Calculated properties

Calculations on the dissociation of adsorbed Al(CH3CH(CH2)CH3)2(Cp) into adsorbed Al(CH3CH(CH2)CH3)2 and adsorbed Cp on Al/Rh-terminated RhAl(110) with r2SCAN+rVV10//rev-vdW-DF2 (remark: the same calculation in rev-vdW-DF2 missed its lab check; an adsorbate's ring lies on the surface, and has nearly left its metal; no saddle was found on the path) yield a proposed-path barrier height above the adsorbed initial state of 0.00 eV.